With PBEsol ΔSCF on r²SCAN+rVV10 geometries, we obtain for a surface Hf atom (bonded to 6 O, and to Cl of the adsorbate; 1.6 Å below the adsorbate-free surface's top heavy atom; one of 2 alike) beside the adsorbed product of the step O-H* + TaCl5 → O-TaCl4* + HCl on hydroxyl-covered monoclinic HfO2(-111) with OH densities of 2.3 nm⁻² (terminal) and 2.3 nm⁻² (bridging) (coverage 0.76 per nm²) (remark: its lab check passed, but had no case like this; its calibration, in a metal, may not carry over; the product may have lower forms; less sure for a transition metal in a compound) a Hf 4f7/2 binding energy (referenced to the vacuum level of the adsorbate-free surface, calibrated to one measured line) of 21.18 eV.